Computed values

formula; functional; energy at the lower step edge relative to the terrace [eV]
single Pt adatom at a densely packed step edge of Cu(100); RPBE; -0.367